In<sub>2</sub>O<sub>3</sub> with an amorphous structure, O atom (bonded to 4 In; 2.71 Å from the defect) at an O vacancy holding one H (charge +1; as H on metal; the missing O was bonded to 4 In; nearest metals In at 2.3 Å, In at 2.4 Å, In at 2.5 Å, In at 2.5 Å and In at 3.0 Å) by LAK on r2SCAN geometries (remark: such values missed their lab check; a learned potential made the glass) → NQCC C_Q for ¹⁷O 3.91 MHz
clean W-terminated WC(0001) surface with an adsorbed Mn_6 cluster, unreacted adsorbed state by RPBE (remark: the same calculation in r2SCAN+rVV10 missed its lab check; a larger cell may hold a lower, longer shape; the heaped form may be barely stable, or a saddle) → E(heaped or upright) − E(flat-lying) 0.77 eV
diffusion of Sb along the coincidence interface between Rh(111) and Ti-terminated TiN(111), 16:13 supercell match, relative rotation 13.9°, with the strain (-0.4% and -0.4%) applied to TiN by RPBE (remark: the same calculation in r2SCAN missed its lab check; an idealized interface) → energy of Sb in the substitutional position above its ground-state configuration there 0.00 eV, E(Sb_Rh + V_Rh pair) − E(most stable Sb state there) 1.07 eV
clean (100) facet of MgO, etch step SF4(g) → F (on 1 Mg) + SF3 (on 2 Mg and 1 O), with the surface's Mg-O parted (SF4 breaking its S-F bond), 1.41 nm² slab model by HSE06-D3(BJ)//r2SCAN+rVV10 (remark: not checked against measurements) → energy change on forming the product from the separated reactants -0.94 eV
rhodium silicide (RhSi) (Pnma, No. 62), gold diffusion by exchange with a vacancy, at a Rh lattice site with a paired Rh vacancy, cell axes ordered b < a < c by PBEsol on r2SCAN geometries (remark: not checked against measurements; an upper bound; activation energies built on it missed their lab check) → diffusion barrier along [010] 3.14 eV, in-plane (001) migration barrier, upper bound 3.30 eV, peak energy of the highest impurity–vacancy exchange step, measured from the most strongly bound impurity–vacancy pair 2.65 eV
amorphous In-Ga mixed oxide with a molar In-to-Ga ratio of 1:2, H atom (neighbours Ga at 1.60 Å (which has 3 O), In at 1.94 Å (5 O); nearest O at 2.62 and 2.62 Å) at an O vacancy holding one H (charge +1; as H on metal; the missing O was bonded to 1 In and 2 Ga; nearest metals Ga at 1.7 Å, In at 2.0 Å, Ga at 2.6 Å, Ga at 3.3 Å and In at 3.4 Å) by HSE06 on r2SCAN geometries (remark: such values missed their lab check, which had only other elements; a learned potential made the glass) → C_Q (e²qQ/h) of ²H 0.100 MHz, asymmetry parameter η of the electric field gradient tensor 0.11
P21/c Hf<sub>0.5</sub>Zr<sub>0.5</sub>O<sub>2</sub> with 18.8% of the cations replaced by Cr, charge-balanced by O vacancies at 4.69% site concentration, zero external stress, random alloy modelled by one Hf<sub>13</sub>Zr<sub>13</sub>Cr<sub>6</sub>O<sub>61</sub> SQS by r2SCAN+rVV10 (remark: not checked against measurements) → shortest pseudocubic lattice parameter 5.096 Å, intermediate pseudocubic lattice constant 5.100 Å
Ru2Al3 (I4/mmm), dissolved Mo, rich limits set by the pure elements or spontaneous vacancies, ignoring other compounds by r2SCAN (remark: this method missed its lab check) → Q (V_Al mechanism, equilibrium, Ru-rich, from the most stable site) 2.95 eV, activation energy for Al-vacancy-mediated diffusion at equilibrium under Al-rich conditions, referenced to the most stable site 5.27 eV
N<sub>3</sub>Nb<sub>4</sub> (I4/mmm, No. 139), calcium diffusion by exchange with a vacancy, replacing niobium, with a niobium-site vacancy as its partner by RPBE on r2SCAN geometries (remark: the same calculation in r2SCAN missed its lab check) → diffusion activation energy at constant vacancy concentration 3.24 eV
stepped Al(100) surface with a single Bi adatom at a close-packed step by transition-state theory on r2SCAN+rVV10 (remark: this method missed its lab check on barriers; the prefactor is assumed, and may be tenfold off) → frequency per pathway of exchange descent at the step edge at 25 °C 1.2e-06 s⁻¹, frequency per pathway of exchange descent at the step edge at 100 °C 0.0050 s⁻¹, frequency per pathway of exchange descent at the step edge at 250 °C 69 s⁻¹, frequency per pathway of exchange descent at the step edge at 400 °C 14000 s⁻¹
the reaction Al(iPr-amd)(C2H5)2* → Al(iPr-amd)(C2H5)* + C2H5* on Al/Cu-terminated η2-CuAl(001) (axes b < c < a), iPr-amd: N,N'-diisopropylacetamidinate by harmonic transition-state theory on r2SCAN+rVV10//rev-vdW-DF2 (remark: the same calculation in rev-vdW-DF2 missed its lab check on barriers; the barrier may be too low, as DFT didn't follow the whole path) → log10 k<sub>fwd</sub> (s⁻¹) at 200 °C 13.0, log10 k<sub>fwd</sub> (s⁻¹) at 300 °C 13.1, log10 k<sub>fwd</sub> (s⁻¹) at 400 °C 13.1, 300 °C reverse rate constant per site at unit coverages, log10(k/s⁻¹) 1.4, common logarithm of the reaction probability per molecule striking the surface from the gas at 300 °C 0.0
the reaction SiH4* + Br* → SiH3* + HBr* on Si-terminated tetragonal MoSi2(112) precovered with 6.5 Br per nm², 1.24 nm² cell by harmonic transition-state theory on RPBE//rev-vdW-DF2 (remark: the surface itself rearranges; the layer rearranges into a higher form than its reference, and a lower one may exist; the layer has a lower arrangement that the search missed) → 300 °C reverse rate constant per site at unit coverages, log10(k/s⁻¹) -2.5